Computed values

With HSE, we obtain for the (11-20) surface of Cd4ZnS5 [R3m] (ending in Cd4ZnS5 over Cd4ZnS5, from the bulk band edges) an ionisation energy of 6.51 eV. With r²SCAN, we obtain for sulvanite VCu3S4(110) surface [P-43m] (outermost layer half a plane of Cu, subsurface S, from the bulk band edges) an ionisation energy of 4.72 eV.